Calculated properties

r²SCAN gives Na2SnSi2O7 in P-1, no. 2 a mean Bader charge (Na) of 0.89 e, a mean Bader charge (Sn) of 2.71 e, a mean Bader charge (Si) of 3.32 e and a mean Bader charge (O) of -1.59 e. r²SCAN gives V5GeSi2 in I4/mcm, no. 140 a mean Bader charge (V) of 0.77 e, a mean Bader charge (Ge) of -1.37 e and a mean Bader charge (Si) of -1.23 e. r²SCAN predicts that YMg3Ni8 in R3m has a mean Bader charge (Y) of 1.53 e, a mean Bader charge (Mg) of 1.58 e and a mean Bader charge (Ni) of -0.78 e. r²SCAN gives Sr2ZnSi2 in C2/m a mean Bader charge (Sr) of 1.34 e, a mean Bader charge (Zn) of -0.36 e and a mean Bader charge (Si) of -1.16 e. r2SCAN+rVV10 predicts that Rb3KCaCl6 in R-3c, no. 167 has a mean Bader charge (Rb) of 0.86 e, a mean Bader charge (K) of 0.85 e, a mean Bader charge (Ca) of 1.57 e and a mean Bader charge (Cl) of -0.84 e. r2SCAN+rVV10 predicts that C10H24AlNO in P-1, no. 2 has a mean Bader charge (N) of -0.59 e, a mean Bader charge (H) of 0.00 e, a mean Bader charge (Al) of 2.40 e, a mean Bader charge (C) of -0.06 e and a mean Bader charge (O) of -1.15 e. r²SCAN predicts that YMnSi2 in P2_1/m, no. 11 has a mean Bader charge (Y) of 1.63 e, a mean Bader charge (Mn) of 0.17 e and a mean Bader charge (Si) of -0.90 e. r²SCAN gives NaAgCu2Cl4 in I-42m, no. 121 a mean Bader charge (Na) of 0.88 e, a mean Bader charge (Ag) of 0.56 e, a mean Bader charge (Cu) of 0.65 e and a mean Bader charge (Cl) of -0.68 e. r2SCAN+rVV10 gives La4GeTe2Se in P2/m, no. 10 a mean Bader charge (La) of 1.54 e, a mean Bader charge (Ge) of -1.95 e, a mean Bader charge (Te) of -1.37 e and a mean Bader charge (Se) of -1.49 e. r2SCAN+rVV10 gives C16H28CuN2O10S4 in P-1, no. 2 a mean Bader charge (N) of -1.12 e, a mean Bader charge (H) of 0.24 e, a mean Bader charge (Cu) of 0.71 e, a mean Bader charge (C) of 0.48 e, a mean Bader charge (O) of -1.23 e and a mean Bader charge (S) of -0.13 e. r²SCAN gives Mg3HfRh4 in P4/mmm, no. 123 a mean Bader charge (Mg) of 1.59 e, a mean Bader charge (Hf) of 1.63 e and a mean Bader charge (Rh) of -1.60 e. r²SCAN gives Ba2Zn2As2O in C2/m a mean Bader charge (Ba) of 1.41 e, a mean Bader charge (Zn) of 0.63 e, a mean Bader charge (As) of -1.34 e and a mean Bader charge (O) of -1.39 e. r²SCAN gives Pt5AgP in P4/mmm, no. 123 a mean Bader charge (Pt) of -0.15 e, a mean Bader charge (Ag) of 0.34 e and a mean Bader charge (P) of 0.39 e. r2SCAN+rVV10 predicts that CuInF6 in C2/m, no. 12 has a mean Bader charge (Cu) of 1.78 e, a mean Bader charge (In) of 2.23 e and a mean Bader charge (F) of -0.67 e. r²SCAN predicts that Ag7In2Sn2 in C2/m, no. 12 has a mean Bader charge (Ag) of -0.15 e, a mean Bader charge (In) of 0.37 e and a mean Bader charge (Sn) of 0.17 e. r²SCAN predicts that ZrTiFe4 in P-3m1 has a mean Bader charge (Zr) of 1.34 e, a mean Bader charge (Ti) of 1.25 e and a mean Bader charge (Fe) of -0.65 e. r²SCAN predicts that EuYRh2B2N2 in P4mm, no. 99 has a mean Bader charge (Eu) of 1.57 e, a mean Bader charge (Y) of 1.97 e, a mean Bader charge (Rh) of -0.53 e, a mean Bader charge (B) of 0.82 e and a mean Bader charge (N) of -2.06 e. r²SCAN gives KNa2P3O6N3H3·2H2O in P-1, no. 2 a mean Bader charge (K) of 0.90 e, a mean Bader charge (Na) of 0.90 e, a mean Bader charge (P) of 3.75 e, a mean Bader charge (O) of -1.49 e, a mean Bader charge (N) of -1.95 e and a mean Bader charge (H) of 0.55 e. r2SCAN+rVV10 predicts that K2AgU2Se6 in C2/m, no. 12 has a mean Bader charge (K) of 0.81 e, a mean Bader charge (Ag) of 0.42 e, a mean Bader charge (U) of 2.00 e and a mean Bader charge (Se) of -1.01 e. r²SCAN gives Ca4Pd3Pt in P4/mmm a mean Bader charge (Ca) of 1.34 e, a mean Bader charge (Pd) of -1.25 e and a mean Bader charge (Pt) of -1.63 e. r²SCAN gives BaCaCu2P2 in P-3m1, no. 164 a mean Bader charge (Ba) of 1.28 e, a mean Bader charge (Ca) of 1.44 e, a mean Bader charge (Cu) of -0.04 e and a mean Bader charge (P) of -1.32 e. r²SCAN predicts that Y2AgGa in Amm2, no. 38 has a mean Bader charge (Y) of 1.58 e, a mean Bader charge (Ag) of -1.59 e and a mean Bader charge (Ga) of -1.56 e. r²SCAN gives Hf4Ir7Si6 in Im-3m, no. 229 a mean Bader charge (Hf) of 1.90 e, a mean Bader charge (Ir) of -1.51 e and a mean Bader charge (Si) of 0.49 e. r²SCAN predicts that Ag4Zn in I4/mmm has a mean Bader charge (Ag) of -0.07 e and a mean Bader charge (Zn) of 0.28 e. r2SCAN+rVV10 predicts that C10H8CuN2O6PV in P-1, no. 2 has a mean Bader charge (N) of -1.32 e, a mean Bader charge (H) of 0.12 e, a mean Bader charge (Cu) of 1.22 e, a mean Bader charge (V) of 2.24 e, a mean Bader charge (C) of 0.20 e and a mean Bader charge (P) of 3.88 e. r²SCAN predicts that CrMn2SnN in P4/mmm, no. 123 has a mean Bader charge (Cr) of 0.84 e, a mean Bader charge (Mn) of 0.80 e, a mean Bader charge (Sn) of -0.76 e and a mean Bader charge (N) of -1.69 e. r²SCAN predicts that AgBiCr4O14 in I4, no. 79 has a mean Bader charge (Ag) of 0.90 e, a mean Bader charge (Bi) of 2.22 e, a mean Bader charge (Cr) of 2.21 e and a mean Bader charge (O) of -0.85 e. r²SCAN predicts that IrCuZn2 in Cmmm has a mean Bader charge (Ir) of -0.88 e, a mean Bader charge (Cu) of 0.02 e and a mean Bader charge (Zn) of 0.43 e. r²SCAN gives Cu3Au5 in P4/mmm a mean Bader charge (Cu) of 0.38 e and a mean Bader charge (Au) of -0.23 e. r²SCAN predicts that Cu3MnS4 in P-43m, no. 215 has a mean Bader charge (Cu) of 0.58 e, a mean Bader charge (Mn) of 1.09 e and a mean Bader charge (S) of -0.71 e. r2SCAN+rVV10 gives C24H32Cl12N6O2Pd3 in P-1 a mean Bader charge (N) of -1.29 e, a mean Bader charge (H) of 0.28 e, a mean Bader charge (Pd) of 0.65 e, a mean Bader charge (C) of 0.24 e, a mean Bader charge (O) of -1.19 e and a mean Bader charge (Cl) of -0.56 e. r²SCAN predicts that Ni3Ge4 in C2/m, no. 12 has a mean Bader charge (Ni) of -0.22 e and a mean Bader charge (Ge) of 0.17 e.